Simulation summary

Formula & Symmetry & Case & Method & Remark & Result \\
\hline
HfZr2VN4 & Pmm2 & spins ferromagnetic & LDA & - & D(E) averaged from about 0.4 eV below to about 0.4 eV above E_F 0.504 states/eV per atom; spin polarization near the Fermi level 13.33 %; maximum site-projected spin moment 0.622 μB \\
ZrSi5C3Ge3 & #156 & - & revTPSS & - & D(E) averaged from about 0.4 eV below to about 0.4 eV above E_F 0.252 states/eV per atom \\
Ti7C3N4 & #107 & - & GGA-PBE & - & D(E) averaged from about 0.4 eV below to about 0.4 eV above E_F 0.314 states/eV per atom \\
Pt8Bi2Te & P4/mmm & at 3 GPa & LDA (VWN) & - & D(E) averaged from about 0.4 eV below to about 0.4 eV above E_F 0.424 states/eV per atom \\
CoNi3Si8 & Pmmm & +0.75% biaxial strain in the (001) plane & vdW-DF2 & - & D(E) averaged from about 0.4 eV below to about 0.4 eV above E_F 0.200 states/eV per atom \\
Ba3Sn2Te7 & #139 & at 2 GPa & LDA & doubtful & D(E) averaged from about 0.4 eV below to about 0.4 eV above E_F 0.340 states/eV per atom \\
MgNi4S6 & #148 & -1.5% uniaxial strain along [0001] & GGA-PBEsol & - & D(E) averaged from about 0.4 eV below to about 0.4 eV above E_F 0.582 states/eV per atom; strain energy 1.158 meV atom⁻¹; stress along the uniaxial loading direction (positive for tension) -1.643 GPa \\
CdTe5 & Pmna & - & r²SCAN+D3(BJ)-ATM & - & D(E) averaged from about 0.4 eV below to about 0.4 eV above E_F 0.482 states/eV per atom \\
K3Fe2Cl7 & I4/mmm & - & LDA & doubtful & D(E) averaged from about 0.4 eV below to about 0.4 eV above E_F 0.605 states/eV per atom; spin polarization near the Fermi level -92.85 % \\
HfWSe5 & #31 & at 2.5 GPa & r²SCAN & - & D(E) averaged from about 0.4 eV below to about 0.4 eV above E_F 0.402 states/eV per atom \\
ReNiP & Pnma & on the lattice of MnNiP & GGA-PBE & - & D(E) averaged from about 0.4 eV below to about 0.4 eV above E_F 0.692 states/eV per atom \\
NbW3S7Se & #156 & +1.6% uniaxial strain along [11-20], other dimensions held & rev-vdW-DF2 & - & D(E) averaged from about 0.4 eV below to about 0.4 eV above E_F 0.209 states/eV per atom; strain energy 2.883 meV atom⁻¹; stress along the uniaxial loading direction (positive for tension) 3.306 GPa \\
Nb2TiTaO8 & #47 & - & GGA-PBEsol & - & D(E) averaged from about 0.4 eV below to about 0.4 eV above E_F 0.492 states/eV per atom \\
Sn4C9Si3 & #156 & +0.8% biaxial strain in the (0001) plane & BLYP & - & D(E) averaged from about 0.4 eV below to about 0.4 eV above E_F 0.155 states/eV per atom \\
ZrTa2N3 & #12 & +1.5% uniaxial strain along [001], other dimensions held & GGA-PBE & - & D(E) averaged from about 0.4 eV below to about 0.4 eV above E_F 0.400 states/eV per atom; strain energy 3.650 meV atom⁻¹; stress along the uniaxial loading direction (positive for tension) 7.007 GPa \\
RhCo & P-3m1 & +1% uniaxial strain along [11-20] & GGA-PBEsol & - & D(E) averaged from about 0.4 eV below to about 0.4 eV above E_F 1.263 states/eV per atom; maximum site-projected spin moment 1.762 μB \\